DFT-PBE gives Cs2Ag2SnS4 in Fddd a mass per unit volume of 4.10 g/cm3, a ΔE vs. competing phases of -14 meV/atom and a cohesive energy of the solid of 3.14 eV per atom. Experiment gives Cs2Ag2SnS4 (orthorhombic) a density of 4.796 g/cm³ (calculated from X-ray cell). DFT-PBE gives SrCa5Sn3 in P3m1 a mass per unit volume of 3.18 g/cm3, a ΔE vs. competing phases of 53 meV/atom and a cohesive energy of the solid of 2.91 eV per atom. DFT-r2SCAN predicts that ScWO4 in C2/m has a mass per unit volume of 7.04 g/cm3, a ΔE vs. competing phases of 13 meV/atom and a cohesive energy of the solid of 6.80 eV per atom. DFT-r2SCAN gives BaBe(PO4)F in Cc a mass per unit volume of 4.34 g/cm3, a ΔE vs. competing phases of -19 meV/atom and a cohesive energy of the solid of 5.85 eV per atom. Measurements on BaBe(PO4)F (babefphite) find a density of 4.31 g/cm³. DFT-r2SCAN gives LaLuAg2Au2 in Imm2 a mass per unit volume of 11.40 g/cm3, a cohesive energy of the solid of 4.02 eV per atom and a density of states at the Fermi level of 0.58 per eV per atom. DFT-r2SCAN predicts that Lu2NiSn in Fm-3m has a mass per unit volume of 10.24 g/cm3, a ΔE vs. competing phases of 216 meV/atom, a cohesive energy of the solid of 4.57 eV per atom and a density of states at the Fermi level of 0.44 per eV per atom. DFT-r2SCAN predicts that SrIrIn4 in Pmma has a mass per unit volume of 8.44 g/cm3, a ΔE vs. competing phases of -28 meV/atom, a cohesive energy of the solid of 3.57 eV per atom and a density of states at the Fermi level of 0.23 per eV per atom. DFT-r2SCAN gives SrBeGe2S6 in P1 a mass per unit volume of 3.30 g/cm3, a ΔE vs. competing phases of 35 meV/atom and a cohesive energy of the solid of 4.07 eV per atom. DFT-PBE predicts that Ba2GdBiO6 in C2/m has a mass per unit volume of 7.39 g/cm3, a ΔE vs. competing phases of -76 meV/atom and a cohesive energy of the solid of 5.26 eV per atom. DFT-r2SCAN predicts that BaCuTiS3 in Cmcm has a mass per unit volume of 4.65 g/cm3, a ΔE vs. competing phases of 44 meV/atom and a cohesive energy of the solid of 4.84 eV per atom. DFT-r2SCAN predicts that SrCu2O2 in I41/amd has a mass per unit volume of 5.61 g/cm3, a ΔE vs. competing phases of 29 meV/atom and a cohesive energy of the solid of 4.58 eV per atom. When SrCu2O2 (I41/amd) is measured, the density is 5.51 g/cm³ (single crystal, direct density measurement). DFT-r2SCAN predicts that LiCr2B3 in P63/mmc has a mass per unit volume of 5.18 g/cm3, a cohesive energy of the solid of 4.46 eV per atom and a density of states at the Fermi level of 0.40 per eV per atom. DFT-r2SCAN predicts that K2PdI2Br4 in Imm2 has a mass per unit volume of 4.15 g/cm3, a ΔE vs. competing phases of 34 meV/atom and a cohesive energy of the solid of 2.53 eV per atom. DFT-r2SCAN gives K2TiS3 in C2/c a mass per unit volume of 2.31 g/cm3 and a cohesive energy of the solid of 4.14 eV per atom. r2SCAN+rVV10 predicts that MgThF6 in R-3 (no spin) has a mass per unit volume of 5.28 g/cm3 and a cohesive energy of the solid of 5.84 eV per atom. DFT-PBE gives Li5SbTe in P4/mmm a mass per unit volume of 3.37 g/cm3, a ΔE vs. competing phases of 26 meV/atom and a cohesive energy of the solid of 2.67 eV per atom. DFT-PBE gives CsClO3 in P213 a mass per unit volume of 2.88 g/cm3, a ΔE vs. competing phases of 72 meV/atom and a cohesive energy of the solid of 3.04 eV per atom. Experimentally, CsClO3 (hexagonal, R3m) has a density of 3.57 g/cm³ (298 K). DFT-r2SCAN predicts that SmZnSn2 in P4/nmm has a mass per unit volume of 7.83 g/cm3, a ΔE vs. competing phases of 25 meV/atom and a density of states at the Fermi level of 0.40 per eV per atom. r2SCAN+rVV10 predicts that Sr3Zn2As4 in C2/m has a mass per unit volume of 5.21 g/cm3, a ΔE vs. competing phases of -1 meV/atom, a cohesive energy of the solid of 3.42 eV per atom and a density of states at the Fermi level of 0.10 per eV per atom. r2SCAN+rVV10 gives CsTiCl3 in Cmcm a mass per unit volume of 3.52 g/cm3, a ΔE vs. competing phases of -49 meV/atom and a cohesive energy of the solid of 4.07 eV per atom. r2SCAN+rVV10 gives Tl2PdI5Cl in Pc a mass per unit volume of 6.46 g/cm3, a ΔE vs. competing phases of 12 meV/atom and a cohesive energy of the solid of 2.49 eV per atom. DFT-r2SCAN predicts that Hf6Ti2P in P-62m (nonmagnetic calculation) has a mass per unit volume of 11.10 g/cm3, a cohesive energy of the solid of 5.97 eV per atom and a density of states at the Fermi level of 0.77 per eV per atom. r2SCAN+U gives KFePdF6 in F-43m a mass per unit volume of 3.79 g/cm3. DFT-r2SCAN gives NaCo2CrS4 in R-3m a mass per unit volume of 3.71 g/cm3, a ΔE vs. competing phases of 36 meV/atom and a cohesive energy of the solid of 4.08 eV per atom.